Ba3MnN3 [P63/m], (0001) facet, 5.4 Å film; HSE06 hybrid DFT (remark: doubtful: it includes the strain energy of another functional's geometry); E_surf 0.4 J/m2
Y6AuAg5 [P2/m], zinc replacing gold, 1 in 4; r²SCAN+rVV10; substitution energy 1.1 eV
Co4Ru2NiPdCu6 [Amm2]; DFT (PBEsol); average volume per atom 12 Å³/atom
CuAl2-type AgIn2, calcium replacing indium, 1 in 16; HSE06 hybrid DFT; substitution energy -1.1 eV
orthorhombic SrSnO3 [Pnma]; M08-SO; theoretical largest spacing between adjacent energy levels near the Fermi level 6.638 eV; theoretical HOMO-LUMO gap 6.638 eV; vs observed: optical gap 4.06 eV (perovskite)
Ag3InTiSe4 [P-43m], neutral silver-on-titanium antisite defect, 36-atom cell; DFT (PBEsol); total spin moment m_s of the cell 3.001 Bohr magnetons; largest atomic spin magnetic moment 0.193 Bohr magnetons
Pd3B [Pnma], Co substituting for Pd (14-fold site), 1 in 24; r2SCAN meta-GGA; substitution energy 0.8 eV
Sr2Zn3Ga4Si [P-4m2], neutral zinc vacancy (5-fold site), 30-atom cell, from the pure elements; r²SCAN+rVV10; formation energy 1.2 eV
InGa2Al2P5 [Cm]; HSE06 hybrid DFT; minimum interatomic distance 2.354 Å
YZnRhGe2 [I-4m2], (100) facet, 6.0 Å film; DFT-LDA; E_surf 1.7 J/m2
Ga3AlB4N8 [Pm], C substituting for N (site 2 of 8), 6.25% C; sX-LDA (remark: doubtful); total spin moment m_s of the cell 0.333 Bohr magnetons; largest atomic spin magnetic moment 0.197 Bohr magnetons
Pb3ZnSTeSe2 [Amm2]; DFT (PBEsol) (remark: doubtful: the cell and its end members may not have kept one structure); ΔH_mix relative to Pb3ZnSTe3 (Amm2) and Pb3ZnSSe3 (Amm2) 28.96 meV per atom
Ti3Ga [Pm-3n], germanium replacing gallium, 1 in 8; DFT-LDA (remark: doubtful: it includes the strain energy of another functional's geometry); substitution energy -0.3 eV
TiSe [P-6m2], (11-20) facet, 11.8 Å film; optB86b-vdW; theoretical electronic band gap 0.0 eV
AuCuNi3Sn2 [Cm], (010) surface, 7.8 Å film; r2SCAN meta-GGA; mean nearest-neighbour distance 2.451 Å; film thickness (nucleus to nucleus) 6.201 Å; minimum interatomic distance 2.364 Å
Mg2CdZn4O7 [R3m], neutral zinc vacancy (site 3 of 4), 42-atom cell; vdW-DF-cx (remark: doubtful: the moment doesn't fit the electron count, so bands are partly filled on this k-mesh); total spin moment m_s of the cell 1.751 Bohr magnetons; largest atomic spin magnetic moment 0.297 Bohr magnetons